| formula | symmetry | method | remark | ΔH_f [eV/atom] |
|---|---|---|---|---|
| BaSc2S4O12 | P-1 | mBEEF | doubtful: it includes the strain energy of another functional's geometry | -2.39 |